## trigonal La3 Lu1 O6 in P3m1, #156
DFT-PBE results
theoretical minimum direct band gap: 4.029 eV

## rhombohedral As1 B2 Sb1 in R3m, #160, ε_[0001] = +1%, uniaxial
HSEsol results
theoretical minimum direct band gap: 2.296 eV

## hexagonal Br2 P1 Pb1 Sc1 in P-6m2, #187
GW (G₀W₀@PBE) results
theoretical minimum direct band gap: 1.608 eV

## SiPCl in P1, +0.8% uniaxial strain along [001]
HSE06@PBE results
theoretical minimum direct band gap: 1.481 eV

## trigonal Mg1 S6 Zn5 in P3m1, #156
PBE0 results
theoretical minimum direct band gap: 4.024 eV

## monoclinic ordered MoS₁.₂₅Se₀.₇₅ in Pm, #6, Pm atomic arrangement with 50% mixed pairs
GW (G₀W₀@PBEsol) results
theoretical minimum direct band gap: 1.514 eV

## orthorhombic ordered Cd₀.₂₅Zn₀.₇₅Se₀.₇₅Te₀.₂₅ in Pmm2, #25, sheared by +1.8% between the [010] and [100] axes
PBE0@PBE results
theoretical minimum direct band gap: 2.308 eV

## Hf3SnO8 in Immm
DFT-HSE06 results
theoretical minimum direct band gap: 4.401 eV